DFT results

With r2SCAN+rVV10//rev-vdW-DF2, we obtain for the elementary step Si2H6_ad → 2 SiH3_ad on Mo(110) with a F precoverage of 7.1 × 10¹⁴ atoms/cm² (1.12 nm² cell) (remark: not checked against measurements; the layer rearranges into a higher form than its reference, and a lower one may exist; an adsorbate has partly split; an adsorbed state may be short-lived; it may split as it lands) a ΔE_rxn (species adsorbed separately) of -1.30 eV.

Calculations on the reaction C-H* + RuO4 → C-(RuO4·H)* at a full inhibitor layer of HCOOH (bound by HCOOH + OH* → CHO2* + H2O; 1.4 per nm²), less one molecule per cell, on methylated amorphous SiO2 with 2.8 Si-CH3/nm² and 1.4 OH/nm² (model of SiOCH) (1.45 nm² cell) with ωB97M-V//r2SCAN+rVV10 (remark: not checked against measurements; one patch of a glass that a learned potential made; the slab may have a lower form) yield a reaction energy to the adsorbed products, relative to the separated reactants of -2.12 eV.

With rev-vdW-DF2, we obtain for surface decomposition of SiF2I* to SiFI* + F* on the Si termination of CoSi2(111) (remark: not checked against measurements) a ΔE_rxn (species adsorbed separately) of 0.37 eV.

With RPBE//rev-vdW-DF2, we obtain for the reaction Ta(N(CH3)2)4N* → Ta(N(CH3)2)3N* + N(CH3)2* on N-terminated ε-TaN(10-11) (remark: this method puts whole depositions too far uphill) a ΔE_rxn (species adsorbed separately) of -2.38 eV.

With RPBE//rev-vdW-DF2, we obtain for the reaction Ru(C2H5)Cp(CO)2* → Ru(C2H5)Cp(CO)* + CO* on Ru(0001) (remark: this method puts whole depositions too far uphill) a ΔE_rxn (species adsorbed separately) of -0.71 eV.

Calculations on the reaction Al(acac)(CH3)2* → Al(acac)(CH3)* + CH3* on Al/Co-terminated CoAl(110) (acac: acetylacetonate) with RPBE//rev-vdW-DF2 (remark: this method puts whole depositions too far uphill; the program warned about an electronic state) yield a ΔE_rxn (species adsorbed separately) of -0.54 eV.

With r2SCAN+rVV10//rev-vdW-DF2, we obtain for ZnCl* + * → Zn* + Cl* on Ni(111), with * a surface site (remark: this method puts whole depositions too far uphill) a ΔE_rxn (species adsorbed separately) of -0.25 eV.

Calculations on CNH* → NH* + C* on Si-terminated PtSi(011) (b < a < c setting) with rev-vdW-DF2 (remark: not checked against measurements; the surface itself rearranges) yield a ΔE_rxn (species adsorbed separately) of 0.92 eV.